r2SCAN with a full core hole gives an O atom (neighbours Ga at 1.88 Å (which has 4 O), Ga at 1.94 Å (4 O), In at 2.23 Å (6 O), In at 2.31 Å (6 O)) in non-crystalline In-Ga oxide of metal composition In:Ga = 1:2 (defect-free, melt-quenched sample 3, broadened by 1 eV, energy scale aligned to the experimental peak of ZnO) (remark: such values missed their lab check; a learned potential made the glass) a leading-edge position of the O K-edge XAS at σ<sub>abs</sub> = 0.25 Mb of 533.04 eV, a centre of gravity of the oxygen K-edge X-ray absorption spectrum over 528–548 eV of 538.47 eV, a X-ray absorption peak energy E<sub>p</sub> (O K edge, 1st of 2 peaks) of 534.5 eV and an O K-edge absorption peak energy (2nd of 2 peaks) of 537.4 eV.
B3LYP-D4/C-PCM predicts that the second intermediate in the aqueous cleavage of the Si-O bond of Si(NH2)3-OSiH3 (a cluster model of silicon oxynitride) by water (helped by NH3) (3 further explicit waters, etchant at 1 mol/L, associative path; at this point: adduct) has a d(Si–O) for the bond to the leaving group of 1.732 Å.
LAK ΔSCF on r2SCAN geometries predicts that the metal atom (of those within 4 Å) whose 1s level changes most at interstitial H (charge +1) in amorphous In-Ga-Zn oxide (In:Ga:Zn = 2:1:1) (remark: not checked against measurements; a learned potential made the glass; some sites include a lasting rearrangement of the glass) has an intersite spread in the chemical shift of the Ga 2p photoelectron binding energy (1σ, restricted to the 7 sites where that atom is Ga) of 0.30 eV and an intersite spread in the chemical shift of the In 3d photoelectron binding energy (1σ, restricted to the 19 sites where that atom is In) of 0.30 eV.
optB88-vdW on rev-vdW-DF2 geometries gives an ordered monolayer of the phosphonic acid C12H11O3P (R-PO(OH)2 → RPO3H* + ½ H2, R = biphenyl-4-yl) on bare Pt(111) (4.28 molecules per nm², 2 per cell) (remark: not checked against measurements) an average reaction energy per adsorbate (uncoated surface and gas as reference, negative = favourable) of -1.83 eV.